First-principles data

compound & symmetry & theory & result \\
\hline
AcBr3 & P63/mmc, no. 194 & r2SCAN+D4 & calculated E_g 3.26 eV \\
Ta2W3Si4 & P21/c, no. 14 & r2SCAN & ΔH_f -0.20 eV/atom \\
La2NiTiO6 & P21/c, no. 14 & PBE & calculated E_g 1.59 eV \\
Na3CO2I3 & R-3c, no. 167 & PBE & V/N 37.3 Å³/atom \\
ErCrB4 & Cmmm, no. 65 & PBE & ΔH_f -0.69 eV/atom \\
Hf2Ni7Si5 & I4/mmm & r2SCAN & ΔH_f -0.62 eV/atom \\
NbSn13 & Pm & r2SCAN & total magnetic moment per atom 0.00 Bohr magnetons per atom \\
LiLuTe2 & P63mc & r2SCAN+rVV10 & ΔH_f -1.46 eV/atom \\